Computed values

formula  case  functional  remark  desorption energy of the gas-phase product [eV]
SiO₂(101) surface (α-cristobalite) bearing 4.9 OH/nm² as single silanols  reaction O-SiMe3* + Hf(NEtMe)4 → O-Hf(NEtMe)3* + SiMe3(NEtMe) (inhibitor's displacement; following O-H* + SiMe3(NMe2) → O-SiMe3* + HNMe2; the grafted Si is bonded to one O of the surface), lateral cell area of 1.63 nm²  rev-vdW-DF2//r2SCAN+rVV10  not checked against measurements; includes a rearrangement after desorption; other bonds change too  -1.06